- V2AlC MAX phase (space group P63/mmc), Cl substituting for C, 1 in 8: r2SCAN+D3(BJ) N(E) within ~0.4 eV of E_F 0.563 states/eV per atom